DFT results

MgO(111) after surface hydroxylation, with 13.1 OH/nm² in bridging positions, C atom (in C2F3O2; bonded to 3 F and C) of the adsorbed product of the step OH* + CF3COOH → O2CCF3* + H2O, surface concentration Γ = 1.09 nm⁻²
functional: r2SCAN ΔSCF on r2SCAN+rVV10 geometries
remark: not checked against measurements; the product may have lower forms
C 1s chemical shift in the initial-state approximation, referenced to carbon bonded to 3 F and one C in the free CF₃COOH molecule: -1.97 eV

GaN in the flat-layer P6_3/mmc-type hexagonal structure (planarity imposed), 33.3% of cation sites occupied by In, +1% biaxial strain relative to the wurtzite phase's (0001) plane, one Ga₃₂In₁₆N₄₈ SQS cell
functional: r2SCAN+rVV10
effective coordination of Ga atoms: 3.2
mean bond length of gallium atoms: 1.880 Å
effective coordination of In atoms: 3.7
mean bond length of indium atoms: 2.092 Å
effective coordination of N atoms: 3.0
mean bond length of nitrogen atoms: 1.921 Å

Si(100)-(2×1), with one Cl on each dimer atom, C atom (in CH2O2; bonded to H and 2 O, and to Si of the surface) of reacted HCOOH (inserted into a surface Si-Si bond), coverage 0.85 per nm²
functional: HSE06 ΔSCF on r2SCAN+rVV10 geometries
remark: other products may be lower
C 1s XPS peak position on a binding-energy scale zeroed at the adsorbate-free surface's vacuum level and calibrated with one measured line: 292.60 eV

CHCCC adsorbed on Mo(321)
functional: r2SCAN+rVV10//rev-vdW-DF2
remark: the same calculation in rev-vdW-DF2 missed its lab check
E_f (vs. CH₄(g), H₂(g)): 4.04 eV

non-polar orthorhombic (Pbcn) Hf0.5Zr0.5O2 with W on 6.25% of the cation sites and compensating vacancies on 3.12% of the cation sites, stress-free, one quasi-random Zr15Hf14W2O64 cell
functional: DFT-PBEsol
remark: not checked against measurements
relative energy with respect to the ferroelectric Pca2_1 phase: 65.4 meV per formula unit

amorphous In-Ga-Zn-O (In:Ga:Zn = 1:1:4), In atom (neighbours O at 2.08, 2.14, 2.14, 2.15 and 2.21 Å; nearest metal Zn at 3.12 Å; 4.02 Å from the defect) at an O vacancy (charge +1; the missing O was bonded to 1 Ga and 3 Zn; nearest metals Ga at 1.7 Å, Zn at 1.7 Å, Zn at 2.2 Å, Zn at 2.6 Å and Zn at 2.9 Å)
functional: DFT-r2SCAN
remark: not checked against measurements; a learned potential made the glass; this method's Ga and In couplings were 30 to 70% too small in two measured radicals; the isotropic part lacks core polarization; this form is never the stable one in HSE06
¹¹⁵In isotropic hyperfine coupling constant: -18.1 MHz
¹¹⁵In A-tensor principal value (smallest by absolute value): -17.7 MHz
¹¹⁵In hyperfine coupling tensor principal component (intermediate in magnitude): -18.2 MHz
principal value of A(¹¹⁵In) with the largest magnitude: -18.5 MHz

monoclinic zirconium oxide in #14, N_{O}–C_{O} complex, lowest-energy structure taken separately for each charge
functional: DFT-HSE06
remark: the supercell may bias an open shell's anisotropy; not checked against measurements
ε(+3/+2) − E_VBM at ΔV/V = -1.5% (hydrostatic): 2.929 eV
ε(+3/+2) − E_VBM at ΔV/V = +1.5% (hydrostatic): 3.027 eV
(+3/+2) charge transition level above the VBM at -2% biaxial strain in the (001) plane: 2.986 eV
(+3/+2) charge transition level above the VBM at +2% biaxial strain in the (001) plane: 3.048 eV
ε(+3/+2) − E_VBM under [100] uniaxial stress at -1% strain: 3.002 eV
ε(+3/+2) − E_VBM under [100] uniaxial stress at +1% strain: 2.939 eV

Si-alloyed polar Pca2₁ ZrO₂ with Si on 6.25% of cation sites, +1% biaxial strain relative to the polar phase's (111) plane, lowest-energy orientation for this phase, one Zr₃₀Si₂O₆₄ SQS cell
functional: HSE06 on r2SCAN+rVV10 geometries
remark: not checked against measurements; the polar phase is strongly distorted; the best-oriented polar phase is strongly distorted
highest occupied energy level vs. that of the ferroelectric Pca2_1 film, aligned on the anions: 0.00 eV
anion-aligned conduction band edge, with the polar Pca21 film's conduction band edge as zero: 0.00 eV

β-Si3N4(0001) with 6.0 F and 6.0 NH per nm², reaction Si* + F* + SiH4(g) → SiH* + SiH3F(g) at a top Si atom (originally bonded to 3 N and 1 F), 1.50 nm² cell
functional: RPBE//r2SCAN+rVV10
remark: not checked against measurements
reaction energy of the ligand's uptake: 0.28 eV

gas-phase reaction Al(CH3)2Cp → Al(CH3)Cp + CH3
functional: CCSD(T)//PBE0-D3(BJ)
remark: not checked against measurements
molar enthalpy of reaction at 298 K: 321.3 kJ/mol

P(CF₃)(g) + e⁻ → P(g) + CF₃⁻(g)
functional: PBE0-D3(BJ)//ωB97X-D3(BJ)
remark: not checked against measurements
thermochemical threshold E_th(0 K): 1.11 eV

silicon dangling bond back-bonded to one oxygen and two germanium atoms near the interface of HfO₂/SiO₂ on Si₀.₇₅Ge₀.₂₅(001) biaxially strained to match silicon, 0.4 Å into the Si0.75Ge0.25 from interface 4, the lower (001) face of Si0.75Ge0.25 against SiO2, total charge 0, reaction: Si-H + HF → Si-F + H2
functional: DFT-r2SCAN
remark: one path at one site in one model; not checked against measurements
E(initial) w.r.t. isolated passivated site (q = 0) + gas-phase HF: -0.83 eV
energy of the transition state with respect to a lone neutral passivated site and a free HF molecule: 1.10 eV
ΔE_rxn (separated reactants → separated products): -1.37 eV